Relaxed structures from a DFT study of W on C's site at the 30° Shockley partial in C (Fd-3m)

They can include metastable forms and reference structures, such as a clean host or a free molecule. Learned potentials proposed many of the starting structures, and made any amorphous part.

The defect in the dipole's cell (C575W, charge +2), relaxed in r2SCAN:
576
Lattice="13.4648 -12.3769 0.6472 12.7765 12.3769 -0.4994 0 0 10.0687" pbc="T T T"
C 7.861 4.336 -0.153
C 7.865 5.891 -0.161
C 10.815 3.848 -0.054
C 16.619 4.387 -0.081
C 16.61 5.916 -0.088
C 9.336 6.417 -0.098
C 18.055 6.434 -0.13
C 9.362 7.972 -0.068
C 9.403 1.778 -0.023
C 13.773 1.802 0.005
C 10.848 2.307 -0.018
C 15.208 2.325 -0.02
C 15.18 3.863 -0.048
C 12.268 4.366 -0.044
C 12.26 5.907 -0.049
C 13.713 6.421 -0.047
C 13.724 7.961 -0.029
C 10.835 8.487 -0.027
C 15.173 8.471 -0.04
C 10.886 10.034 0.036
C 15.197 10.009 -0.002
C 12.349 10.55 0.046
C 8.116 -0.295 0.133
C 9.508 0.234 0.075
C 8.141 -1.855 0.205
C 18.328 -4.444 0.32
C 6.736 -3.941 0.311
C 6.735 -2.456 0.303
C 5.28 -4.428 0.374
C 19.803 -4.139 0.474
C 3.854 -1.861 0.471
C 3.886 -0.284 0.564
C 2.506 0.249 0.629
C 2.628 1.811 0.746
C 21.631 -1.607 0.798
C 25.89 -0.258 0.774
C 24.476 0.279 0.815
C 4.128 2.308 0.808
C 21.593 -0.134 0.928
C 4.155 3.85 0.867
C 21.675 2.404 0.998
C 21.684 3.922 1.009
C 5.64 4.338 0.985
C 20.238 1.917 1.113
C 8.611 3.831 1.146
C 18.788 4.416 1.106
C 18.782 5.934 1.104
C 7.137 6.387 1.08
C 6.026 -0.439 1.202
C 7.183 1.738 1.158
C 15.947 1.815 1.238
C 8.64 2.287 1.19
C 17.374 2.348 1.191
C 13.003 3.854 1.224
C 17.351 3.883 1.164
C 10.073 4.358 1.184
C 14.449 4.372 1.212
C 10.069 5.905 1.179
C 14.439 5.909 1.206
C 11.532 6.421 1.207
C 15.886 6.424 1.185
C 11.55 7.966 1.231
C 15.891 7.955 1.197
C 13.01 8.48 1.244
C 14.573 -0.254 1.322
C 18.91 -0.197 1.277
C 11.656 0.251 1.329
C 16.003 0.272 1.291
C 11.593 1.794 1.264
C 13.035 2.313 1.254
C 13.049 10.023 1.291
C 14.501 10.537 1.287
C 11.755 -10.531 1.392
C 13.21 -10.024 1.392
C 13.239 -8.482 1.432
C 14.699 -7.978 1.448
C 11.785 -4.374 1.448
C 13.229 -3.859 1.437
C 13.193 -2.317 1.401
C 17.587 -2.313 1.45
C 10.285 -1.816 1.415
C 14.633 -1.798 1.389
C 10.226 -0.273 1.358
C 7.347 0.199 1.352
C 10.353 -7.952 1.472
C 10.353 -6.422 1.48
C 14.706 -6.434 1.465
C 11.799 -5.91 1.459
C 16.166 -5.93 1.496
C 16.153 -4.38 1.483
C 8.885 -3.881 1.494
C 17.614 -3.868 1.526
C 8.859 -2.345 1.463
C 19.04 -1.748 1.509
C 20.233 0.448 1.474
C 19.112 -6.484 1.632
C 7.456 -5.933 1.558
C 7.45 -4.415 1.555
C 6.009 -1.91 1.551
C 20.612 -4.443 1.743
C 4.558 -3.916 1.658
C 4.574 -2.394 1.674
C 22.103 -3.879 1.82
C 4.738 0.209 1.797
C 22.214 -2.309 1.94
C 1.789 -0.271 1.871
C 0.373 0.261 1.91
C 23.679 -1.812 1.976
C 23.767 -0.237 2.069
C 22.395 0.328 2.143
C 4.864 1.759 2.063
C 22.405 1.884 2.213
C 6.386 2.238 2.308
C 6.385 3.809 2.294
C 20.96 4.431 2.292
C 18.098 1.856 2.445
C 19.506 2.458 2.358
C 19.503 3.944 2.35
C 7.864 4.334 2.37
C 16.622 4.385 2.435
C 7.866 5.888 2.363
C 16.612 5.916 2.429
C 9.335 6.419 2.422
C 18.057 6.434 2.387
C 9.354 7.976 2.446
C 18.125 0.292 2.51
C 9.394 1.777 2.498
C 13.777 1.801 2.521
C 10.845 2.305 2.501
C 15.212 2.323 2.496
C 10.813 3.847 2.464
C 15.182 3.862 2.468
C 12.268 4.365 2.474
C 12.26 5.907 2.469
C 13.714 6.422 2.471
C 13.726 7.962 2.489
C 10.831 8.486 2.495
C 15.179 8.474 2.477
C 15.211 10.015 2.514
C 13.916 -10.548 2.637
C 12.456 -1.804 2.648
C 12.402 -0.261 2.595
C 16.73 -0.242 2.568
C 9.468 0.237 2.606
C 13.834 0.258 2.572
C 10.892 10.033 2.562
C 12.348 10.548 2.575
C 11.059 -9.998 2.681
C 15.387 -10.037 2.66
C 11.075 -8.465 2.712
C 15.421 -8.495 2.709
C 12.523 -7.961 2.702
C 12.526 -6.423 2.714
C 13.978 -5.915 2.717
C 9.615 -4.385 2.741
C 13.964 -4.373 2.706
C 11.054 -3.863 2.707
C 15.416 -3.86 2.716
C 11.022 -2.325 2.674
C 15.381 -2.317 2.669
C 8.118 -1.836 2.727
C 16.828 -1.791 2.668
C 8.024 -0.303 2.661
C 16.896 -7.996 2.758
C 8.183 -6.432 2.794
C 16.905 -6.445 2.775
C 9.627 -5.914 2.751
C 18.378 -5.939 2.845
C 18.376 -4.374 2.827
C 6.717 -3.898 2.833
C 6.701 -2.354 2.824
C 5.278 -4.419 2.892
C 19.861 -3.853 2.91
C 19.886 -2.28 2.871
C 3.889 -1.86 2.986
C 21.428 -1.766 3.142
C 3.992 -0.304 3.069
C 2.554 0.245 3.129
C 20.277 0.438 3.17
C 25.882 -0.259 3.306
C 21.596 -0.205 3.34
C 24.467 0.278 3.346
C 2.641 1.808 3.258
C 4.134 2.304 3.32
C 4.162 3.854 3.381
C 20.259 1.911 3.536
C 21.681 2.41 3.497
C 21.687 3.926 3.523
C 5.644 4.348 3.498
C 18.787 4.417 3.632
C 18.782 5.935 3.628
C 7.123 6.432 3.574
C 18.971 -0.202 3.74
C 7.161 1.731 3.685
C 8.633 2.281 3.711
C 17.373 2.346 3.711
C 8.606 3.829 3.665
C 13.004 3.854 3.74
C 17.35 3.883 3.685
C 10.071 4.357 3.702
C 14.449 4.372 3.728
C 10.067 5.906 3.695
C 14.439 5.908 3.722
C 11.531 6.421 3.725
C 15.885 6.423 3.701
C 11.546 7.965 3.747
C 15.89 7.953 3.715
C 14.571 -0.255 3.844
C 11.659 0.251 3.837
C 16 0.268 3.814
C 11.594 1.794 3.779
C 15.946 1.814 3.758
C 13.035 2.314 3.769
C 13.009 8.479 3.761
C 13.051 10.022 3.807
C 14.505 10.537 3.802
C 11.755 -10.532 3.916
C 13.21 -10.022 3.913
C 13.193 -2.318 3.917
C 10.286 -1.816 3.926
C 14.634 -1.799 3.904
C 10.232 -0.272 3.865
C 7.27 0.198 3.937
C 13.239 -8.481 3.951
C 14.701 -7.974 3.966
C 10.353 -7.95 3.989
C 10.354 -6.421 3.998
C 14.709 -6.43 3.982
C 11.799 -5.91 3.977
C 16.173 -5.921 4.012
C 11.785 -4.374 3.966
C 16.162 -4.372 3.997
C 8.886 -3.881 4.005
C 13.229 -3.859 3.953
C 17.629 -3.85 4.035
C 8.861 -2.345 3.974
C 17.603 -2.297 3.97
C 19.079 -1.742 3.992
C 19.117 -6.462 4.141
C 7.456 -5.933 4.068
C 7.45 -4.415 4.062
C 20.599 -4.373 4.217
C 4.554 -3.919 4.18
C 4.564 -2.401 4.211
C 5.984 -1.907 4.162
C 22.081 -3.868 4.334
C 22.121 -2.312 4.405
C 1.8 -0.272 4.378
C 4.659 0.217 4.38
C 0.383 0.261 4.417
C 23.618 -1.81 4.466
C 5.97 -0.436 4.526
C 23.7 -0.243 4.589
C 22.259 0.308 4.647
C 4.843 1.77 4.591
C 22.359 1.865 4.723
C 6.378 2.252 4.827
C 6.381 3.819 4.808
C 20.961 4.423 4.807
C 19.537 2.357 4.867
C 19.522 3.902 4.862
C 7.858 4.346 4.88
C 16.618 4.389 4.95
C 7.857 5.911 4.866
C 16.61 5.917 4.944
C 9.329 6.426 4.934
C 18.055 6.435 4.903
C 18.207 0.307 5.01
C 9.403 1.778 5.011
C 13.772 1.802 5.037
C 18.116 1.841 4.955
C 10.848 2.307 5.017
C 15.207 2.325 5.011
C 10.815 3.848 4.98
C 15.179 3.863 4.983
C 12.268 4.366 4.991
C 12.259 5.907 4.986
C 13.713 6.421 4.988
C 9.344 7.981 4.955
C 13.724 7.96 5.006
C 10.821 8.487 5.005
C 15.173 8.471 4.995
C 15.199 10.009 5.033
C 12.393 -0.261 5.111
C 16.761 -0.239 5.071
C 9.507 0.234 5.109
C 13.824 0.259 5.087
C 10.865 10.032 5.059
C 12.338 10.548 5.08
C 13.921 -10.548 5.151
C 11.039 -10.012 5.197
C 15.391 -10.038 5.174
C 11.066 -8.472 5.229
C 15.424 -8.495 5.223
C 12.519 -7.965 5.219
C 12.525 -6.425 5.231
C 13.979 -5.915 5.233
C 13.964 -4.373 5.221
C 11.051 -3.863 5.224
C 15.417 -3.857 5.228
C 11.018 -2.324 5.19
C 15.38 -2.312 5.18
C 8.141 -1.855 5.239
C 12.45 -1.804 5.163
C 16.83 -1.783 5.175
C 8.116 -0.295 5.167
C 16.898 -7.994 5.272
C 8.18 -6.431 5.311
C 16.907 -6.442 5.289
C 9.625 -5.915 5.269
C 9.612 -4.384 5.258
C 18.373 -4.366 5.336
C 6.736 -3.941 5.346
C 6.735 -2.455 5.337
C 18.378 -5.932 5.357
C 5.281 -4.427 5.408
C 19.847 -3.832 5.411
C 19.851 -2.251 5.374
C 3.855 -1.861 5.506
C 21.377 -1.763 5.649
C 3.887 -0.284 5.599
C 2.507 0.25 5.663
C 25.883 -0.261 5.808
C 24.464 0.272 5.845
C 2.63 1.813 5.78
C 4.129 2.312 5.841
C 21.506 -0.209 5.912
C 4.158 3.858 5.899
C 21.668 2.397 6.027
C 21.682 3.919 6.042
C 5.641 4.35 6.014
C 20.23 1.916 6.141
C 18.786 4.419 6.138
C 18.782 5.936 6.138
C 7.116 6.435 6.084
C 6.027 -0.439 6.237
C 7.183 1.739 6.19
C 8.639 2.288 6.223
C 17.367 2.359 6.215
C 8.609 3.834 6.176
C 17.347 3.889 6.192
C 10.072 4.36 6.217
C 14.449 4.372 6.245
C 10.065 5.908 6.208
C 14.439 5.909 6.24
C 11.529 6.422 6.24
C 15.886 6.424 6.219
C 15.891 7.955 6.231
C 14.565 -0.252 6.35
C 18.879 -0.183 6.314
C 15.992 0.276 6.316
C 11.592 1.794 6.298
C 15.941 1.82 6.266
C 13.034 2.314 6.287
C 13.003 3.854 6.257
C 11.544 7.967 6.26
C 13.006 8.48 6.276
C 13.043 10.023 6.32
C 14.498 10.537 6.32
C 11.752 -10.536 6.425
C 13.209 -10.025 6.425
C 13.187 -2.317 6.429
C 10.285 -1.816 6.448
C 14.622 -1.798 6.413
C 10.225 -0.273 6.392
C 7.347 0.199 6.386
C 11.655 0.251 6.362
C 13.238 -8.483 6.466
C 10.35 -7.954 6.506
C 14.7 -7.976 6.482
C 10.352 -6.423 6.514
C 14.707 -6.432 6.497
C 11.798 -5.911 6.493
C 16.17 -5.923 6.527
C 11.783 -4.374 6.482
C 16.155 -4.374 6.51
C 8.885 -3.881 6.529
C 13.227 -3.859 6.468
C 17.613 -3.851 6.543
C 8.859 -2.345 6.497
C 17.568 -2.298 6.479
C 19.018 -1.728 6.477
C 20.212 0.442 6.487
C 7.455 -5.932 6.593
C 7.45 -4.414 6.589
C 6.01 -1.91 6.586
C 19.113 -6.461 6.654
C 20.59 -4.37 6.721
C 4.559 -3.916 6.692
C 4.575 -2.394 6.709
C 22.075 -3.87 6.848
C 4.739 0.21 6.831
C 22.114 -2.322 6.9
C 1.787 -0.272 6.904
C 0.37 0.261 6.941
C 23.622 -1.814 6.971
C 23.742 -0.248 7.086
C 22.36 0.29 7.145
C 4.864 1.76 7.095
C 22.391 1.866 7.233
C 6.385 2.239 7.34
C 6.383 3.811 7.322
C 20.958 4.431 7.324
C 19.499 2.463 7.385
C 19.501 3.946 7.382
C 7.859 4.338 7.393
C 7.859 5.899 7.375
C 9.331 6.42 7.45
C 18.057 6.434 7.421
C 18.085 0.345 7.51
C 9.394 1.777 7.53
C 18.08 1.88 7.464
C 10.845 2.305 7.535
C 15.209 2.325 7.529
C 10.813 3.848 7.497
C 15.181 3.864 7.502
C 12.267 4.366 7.508
C 16.621 4.387 7.468
C 12.259 5.908 7.502
C 16.612 5.917 7.463
C 13.714 6.422 7.504
C 9.349 7.974 7.466
C 13.725 7.962 7.521
C 10.825 8.487 7.522
C 15.178 8.474 7.51
C 15.21 10.014 7.547
C 12.4 -0.26 7.628
C 16.702 -0.224 7.592
C 9.468 0.237 7.639
C 13.83 0.26 7.604
C 13.775 1.803 7.555
C 10.869 10.033 7.572
C 12.338 10.549 7.597
C 13.914 -10.549 7.67
C 11.05 -10.008 7.709
C 15.386 -10.038 7.693
C 11.07 -8.47 7.744
C 15.42 -8.496 7.741
C 12.52 -7.964 7.734
C 12.524 -6.426 7.747
C 13.976 -5.916 7.75
C 13.961 -4.375 7.738
C 11.053 -3.864 7.741
C 15.409 -3.859 7.743
C 11.021 -2.325 7.708
C 15.352 -2.313 7.689
C 12.454 -1.804 7.681
C 16.773 -1.781 7.674
C 8.024 -0.303 7.695
C 16.894 -7.997 7.789
C 8.183 -6.432 7.827
C 16.901 -6.446 7.806
C 9.627 -5.915 7.785
C 9.615 -4.385 7.775
C 18.353 -4.377 7.847
C 19.776 -2.251 7.83
C 8.118 -1.836 7.761
C 18.371 -5.941 7.872
C 5.278 -4.419 7.926
C 6.717 -3.898 7.867
C 19.811 -3.847 7.905
C 6.702 -2.354 7.859
C 3.889 -1.86 8.02
C 3.991 -0.304 8.102
C 21.437 -1.739 8.155
C 2.553 0.244 8.162
C 20.256 0.443 8.183
C 25.876 -0.259 8.333
C 2.639 1.806 8.291
C 21.582 -0.199 8.371
C 24.459 0.277 8.369
C 4.133 2.301 8.353
C 4.157 3.848 8.413
C 21.677 2.406 8.524
C 5.64 4.338 8.528
C 20.251 1.911 8.565
C 21.685 3.923 8.553
C 7.122 6.39 8.598
C 18.891 -0.127 8.708
C 7.16 1.732 8.718
C 8.632 2.281 8.742
C 17.368 2.354 8.744
C 8.606 3.829 8.695
C 17.348 3.887 8.721
C 10.071 4.356 8.734
C 18.787 4.418 8.667
C 10.067 5.905 8.726
C 18.782 5.935 8.663
C 15.885 6.423 8.736
C 15.889 7.953 8.749
C 18.835 -1.597 8.819
C 15.989 0.276 8.849
C 11.594 1.794 8.813
C 15.941 1.819 8.794
C 13.035 2.314 8.804
C 13.003 3.854 8.774
C 14.449 4.372 8.763
C 14.439 5.908 8.757
C 11.531 6.421 8.757
C 11.547 7.966 8.778
C 13.009 8.479 8.792
C 13.047 10.023 8.835
C 14.503 10.537 8.832
C 11.75 -10.534 8.944
C 13.207 -10.024 8.944
C 14.625 -1.797 8.938
C 10.233 -0.272 8.899
C 14.564 -0.252 8.88
C 11.659 0.251 8.872
C 13.237 -8.483 8.984
C 10.352 -7.952 9.021
C 14.698 -7.977 8.999
C 10.353 -6.422 9.031
C 14.704 -6.433 9.015
C 11.799 -5.911 9.011
C 16.166 -5.929 9.044
C 11.784 -4.374 9
C 16.151 -4.377 9.03
C 8.886 -3.881 9.04
C 13.228 -3.859 8.988
C 8.861 -2.345 9.009
C 13.189 -2.317 8.952
C 17.509 -2.282 8.966
C 10.287 -1.816 8.961
C 7.27 0.197 8.97
C 7.456 -5.933 9.102
C 7.45 -4.415 9.096
C 17.61 -3.857 9.057
C 19.104 -6.48 9.17
C 20.595 -4.431 9.246
C 4.554 -3.919 9.215
C 4.564 -2.401 9.245
C 5.984 -1.907 9.196
C 22.112 -3.89 9.376
C 22.189 -2.319 9.414
C 1.799 -0.273 9.41
C 4.658 0.216 9.414
C 0.381 0.26 9.448
C 23.654 -1.795 9.502
C 5.97 -0.436 9.56
C 23.714 -0.231 9.619
C 4.842 1.768 9.625
C 22.28 0.331 9.68
C 22.363 1.877 9.752
C 6.38 3.813 9.844
C 20.962 4.422 9.841
C 6.378 2.249 9.861
C 19.537 2.355 9.905
C 19.522 3.9 9.897
W 20.123 -2.372 10.014
C 18.196 0.318 10.044
C 18.113 1.845 9.994
C 12.394 -0.261 10.148
C 16.755 -0.235 10.111
C 13.826 0.259 10.125
C 13.918 -10.55 10.184
C 11.042 -10.007 10.229
C 15.387 -10.042 10.208
C 11.019 -2.324 10.226
C 15.372 -2.312 10.221
C 12.452 -1.804 10.2
C 16.813 -1.78 10.214
C 11.067 -8.47 10.262
C 15.418 -8.503 10.257
C 12.52 -7.964 10.252
C 16.887 -8.01 10.306
C 16.889 -6.468 10.324
C 8.181 -6.432 10.345
C 12.524 -6.425 10.265
C 9.626 -5.915 10.303
C 13.978 -5.916 10.268
C 9.613 -4.384 10.292
C 13.964 -4.373 10.256
C 11.052 -3.863 10.259
C 15.416 -3.858 10.267
C 18.346 -5.984 10.393
